r2SCAN+rVV10 predicts that Sr5Sb3F in I4/mcm, tetragonal has a per-axis rms displacement of Sr atoms from equilibrium at 0 K of 0.047 Å, a per-axis rms displacement of Sb atoms from equilibrium at 0 K of 0.042 Å and a per-axis rms displacement of F atoms from equilibrium at 0 K of 0.064 Å.

r2SCAN predicts that PtMgAsO6 in P-31c, trigonal has a per-axis rms displacement of Mg atoms from equilibrium at 0 K of 0.053 Å, a per-axis rms displacement of Pt atoms from equilibrium at 0 K of 0.025 Å, a per-axis rms displacement of As atoms from equilibrium at 0 K of 0.033 Å and a per-axis rms displacement of O atoms from equilibrium at 0 K of 0.051 Å.